Calculated properties

| Formula | Space group | Case | Theory | Remark | Result |
|---|---|---|---|---|---|
| GaCdNi2Fe4 | P-4m2, no. 115 | - | PBEsol+DMFT | - | max. long-lived d moment (PM state) 2.506 Bohr magnetons; largest unscreened (instantaneous) d-shell local moment 2.719 Bohr magnetons |
| PtAlMn2 | P4/mmm, no. 123 | - | PBEsol+DMFT | not the ground state | max. long-lived d moment (PM state) 3.359 Bohr magnetons; largest unscreened (instantaneous) d-shell local moment 3.552 Bohr magnetons |
| MoPF6 | R-3, no. 148 | - | PBEsol+DMFT | - | max. long-lived d moment (PM state) 2.891 Bohr magnetons; largest unscreened (instantaneous) d-shell local moment 2.984 Bohr magnetons |
| Mn3B4 | Immm, no. 71 | under biaxial strain of -0.8% in the (100) plane | PBEsol+DMFT | - | max. long-lived d moment (PM state) 1.198 Bohr magnetons; largest unscreened (instantaneous) d-shell local moment 2.180 Bohr magnetons; effective mass enhancement 3.024 |
| Al12Pt3Co | P4/mmm, no. 123 | under biaxial strain of -2.25% in the (001) plane | PBEsol+DMFT | - | max. long-lived d moment (PM state) 0.153 Bohr magnetons; largest unscreened (instantaneous) d-shell local moment 1.364 Bohr magnetons; effective mass enhancement 1.060 |
| MnLaOTe2 | C2/m, no. 12 | - | PBEsol+DMFT | - | max. long-lived d moment (PM state) 4.350 Bohr magnetons; largest unscreened (instantaneous) d-shell local moment 4.410 Bohr magnetons |
| CoTa2 | I4/mcm, no. 140 | uniaxially strained by +1.5% along [110] | PBEsol+DMFT | - | max. long-lived d moment (PM state) 0.075 Bohr magnetons; largest unscreened (instantaneous) d-shell local moment 1.436 Bohr magnetons; effective mass enhancement 1.078 |
| VAg3Sc3Se8 | R-3m, no. 166 | - | PBEsol+DMFT | - | max. long-lived d moment (PM state) 1.569 Bohr magnetons; largest unscreened (instantaneous) d-shell local moment 2.173 Bohr magnetons; effective mass enhancement 2.446 |
| In3Au2Pt6Pd | P3m1, no. 156 | - | PBEsol+DMFT | - | max. long-lived d moment (PM state) 0.016 Bohr magnetons; largest unscreened (instantaneous) d-shell local moment 0.748 Bohr magnetons; effective mass enhancement 1.008 |
| TiMoSiC3 | P3m1, no. 156 | - | PBEsol+DMFT | - | max. long-lived d moment (PM state) 0.194 Bohr magnetons; largest unscreened (instantaneous) d-shell local moment 1.732 Bohr magnetons; effective mass enhancement 1.127 |
| 1T-NbSe2 | P-3m1 | - | PBEsol+DMFT | - | max. long-lived d moment (PM state) 0.157 Bohr magnetons; largest unscreened (instantaneous) d-shell local moment 1.706 Bohr magnetons; effective mass enhancement 1.124 |
| NiCoTi2Si2 | R3m, no. 160 | - | PBEsol+DMFT | - | max. long-lived d moment (PM state) 0.146 Bohr magnetons; largest unscreened (instantaneous) d-shell local moment 1.623 Bohr magnetons; effective mass enhancement 1.144 |
| Pt3NiO8 | P-3m1, no. 164 | - | PBEsol+DMFT | - | max. long-lived d moment (PM state) 0.220 Bohr magnetons; largest unscreened (instantaneous) d-shell local moment 1.240 Bohr magnetons |
| MnCrB4 | P6/mmm | - | PBEsol+DMFT | - | max. long-lived d moment (PM state) 1.514 Bohr magnetons; largest unscreened (instantaneous) d-shell local moment 2.297 Bohr magnetons |
| Ag3CoSc4 | P4/mmm, no. 123 | uniaxially strained by +1.2% along [001] | PBEsol+DMFT | - | max. long-lived d moment (PM state) 0.339 Bohr magnetons; largest unscreened (instantaneous) d-shell local moment 1.461 Bohr magnetons; effective mass enhancement 1.163 |
| Sr3TiFe2O9 | P4/mmm | +0.8% uniaxial strain along [110] | PBEsol+DMFT | - | max. long-lived d moment (PM state) 3.745 Bohr magnetons; largest unscreened (instantaneous) d-shell local moment 3.907 Bohr magnetons |
| GaZnFe4N2 | P-6m2, no. 187 | - | PBEsol+DMFT | - | max. long-lived d moment (PM state) 1.282 Bohr magnetons; largest unscreened (instantaneous) d-shell local moment 2.146 Bohr magnetons; effective mass enhancement 2.523 |
| RuNi3 | Pm-3m | on the lattice of RuPd3 | PBEsol+DMFT | - | max. long-lived d moment (PM state) 1.028 Bohr magnetons; largest unscreened (instantaneous) d-shell local moment 1.812 Bohr magnetons; effective mass enhancement 2.409 |
| GaInCr8 | P4/m, no. 83 | +4.5% shear deformation between [110] and [001] | PBEsol+DMFT | - | max. long-lived d moment (PM state) 0.231 Bohr magnetons; largest unscreened (instantaneous) d-shell local moment 2.018 Bohr magnetons; effective mass enhancement 1.339 |
| VSr3N3 | Cmcm, no. 63 | - | PBEsol+DMFT | - | max. long-lived d moment (PM state) 0.000 Bohr magnetons; largest unscreened (instantaneous) d-shell local moment 1.530 Bohr magnetons |
| Fe5Si | P-62m, no. 189 | - | PBEsol+DMFT | - | max. long-lived d moment (PM state) 0.784 Bohr magnetons; largest unscreened (instantaneous) d-shell local moment 1.920 Bohr magnetons; effective mass enhancement 2.043 |
| Ni5GeSi | P4/mmm | - | PBEsol+DMFT | - | max. long-lived d moment (PM state) 0.047 Bohr magnetons; largest unscreened (instantaneous) d-shell local moment 0.993 Bohr magnetons; effective mass enhancement 1.290 |
| TaSnTiS6 | R3, no. 146 | under biaxial strain of -0.8% in the (0001) plane | PBEsol+DMFT | - | max. long-lived d moment (PM state) 0.081 Bohr magnetons; largest unscreened (instantaneous) d-shell local moment 1.457 Bohr magnetons; effective mass enhancement 1.060 |
| Ga5Ni2RhRu2 | R-3m, no. 166 | uniaxially strained by +1% along [0001] | PBEsol+DMFT | - | max. long-lived d moment (PM state) 0.074 Bohr magnetons; largest unscreened (instantaneous) d-shell local moment 1.434 Bohr magnetons; effective mass enhancement 1.197 |